amorphous InGaZnO4, In atom (bonded to 5 O; 3.24 Å from the defect) at interstitial H (charge +1; as a hydroxyl; nearest metals Ga at 2.4 Å, Zn at 2.5 Å, Zn at 2.7 Å, Zn at 2.8 Å and Ga at 3.0 Å) / r²SCAN (remark: such values missed their lab check, which had only other elements; a learned potential made the glass) / ¹¹⁵In NMR quadrupolar coupling parameter C_Q 343 MHz / η (EFG) 0.35